[r2SCAN] ordered Ba₀.₁Ca₀.₉Ir₂ (space group R3̄m, #166): atomic volume = 18.0 Å³ per atom
[rev-vdW-DF2] lutetium sesquisulfide (Lu₂S₃) (space group R3̄m, #166): atomic volume = 23.6 Å³ per atom
[r2SCAN] YIn(CN2)2 (space group Pbcn): G-modulus = 14 GPa, Young's modulus of elasticity = 39 GPa
[r2SCAN] CuMgPt₂ (space group P4/mmm, #123): ρ_calc = 13.83 g/cm³, E_hull (compound itself excluded from the hull) = -2 meV/atom, E_coh = 4.82 eV/atom, electronic density of states at the Fermi level N(E_F) = 0.41 per eV per atom
[r2SCAN] HfNZr₂ (space group Cmc2₁, #36): net magnetic moment μ = 0.00 Bohr magnetons per atom
[G0W0 from r2SCAN] Ba₃N₈O₆P₆ (space group P3̄, #147): computed QP gap at the G0W0 level = 7.03 eV
[r2SCAN] Ni2VPb (space group I4/mmm): ρ_calc = 9.21 g/cm³, E_hull (compound itself excluded from the hull) = 160 meV/atom, E_coh = 4.21 eV/atom, electronic density of states at the Fermi level N(E_F) = 0.44 per eV per atom
[r2SCAN] C₃₂EuN₃₂Ni₈Zn₇ (space group I222, #23): ΔH_f = 0.14 eV/atom
[r2SCAN+rVV10] YB3O6 (space group P21/c): atomic volume = 9.5 Å³ per atom
[r2SCAN+U+rVV10] F₈Ge₂Ti (space group C2/c, #15): G-modulus = 11.1 GPa, Young's modulus of elasticity = 28.4 GPa
[r2SCAN] Ba₄CuSi₁₉Zn₃ (space group R3c, #161): atomic volume = 21.0 Å³ per atom
[r2SCAN] As₃₂NiOs₁₅ (space group C2/m, #12): bulk modulus B = 175 GPa
[r2SCAN+rVV10] (001)-oriented Ba₂O₃Pd surface (space group Immm, #71): surface energy γ = 0.66 J/m2
[r2SCAN+rVV10] NaRb₂ (space group P6₃/mmc, #194): exfoliation energy per unit area = 14.7 meV/Å^2, exfoliation energy per unit area without the van der Waals term = 12.1 meV/Å^2
[QSGW with the vertex] Na11CuC12O12N12 (space group C2): E_g (QSGW with vertex corrections) = 6.21 eV
[r2SCAN] Ge₈IrPt₇Ti₈ (space group Imm2, #44) (remark: the magnetic order is undecided): maximum local magnetic moment = 0.14 Bohr magnetons, saturation magnetic polarisation J_s = 0.02 T, magnitude of the spin polarization at the Fermi level = 6 %